We ran vdW-DF3-opt1 on CBrN [P4/nmm] (P = 1 GPa) and found that its lowest q = 0 optical phonon frequency ν$_{opt}$ (minus sign if imaginary) is 78.46 1/cm. We ran HSE06 on Hg$_3$CdS$_4$ [I-42m] and found that its calculated E$_g$ is 0.81 eV. We ran HSE06 on RbAlP [C2/m] (on the lattice of RbInP) and found that its calculated E$_g$ is 0.95 eV. We ran LDA on Ca2Pd3AgGa4 [P-4m2] (+1% biaxial strain in the (001) plane) and found that its electronic density of states near the Fermi level (within about 0.2 eV) is 0.547 states/eV per atom. When Al$_4$Co$_2$Mn [R-3m] is calculated with PBEsol, the E$_{form}$ is -0.44 eV/atom. We ran r2SCAN on Cd$_2$GeO$_4$ [I4/mmm] and found that its ρ$_{calc}$ is 7.445 g cm⁻³, its ⟨d$_{NN}$⟩ is 1.965 angstrom, its lattice parameter a is 3.714 angstrom and its ⟨d$_{NN}$⟩ (Cd site, 9-fold coordination) is 2.548 angstrom. In experiments on Cd2GeO4 (olivine, Pnma), the density is 6.4 g/cm³ (direct density measurement). When Hf$_2$NbSiC$_4$ [P3m1] is calculated with r2SCAN, the atomic volume is 14.0 A^3/atom. We ran HISS on Ga$_4$Mn [Im-3m] (shear strain of +1.5% between the [110] and [001] directions) (remark: not the ground state; doubtful) and found that its E$_{strained}$ − E$_{unstrained}$ is 0.526 meV per atom and its shearing stress is 0.588 GPa.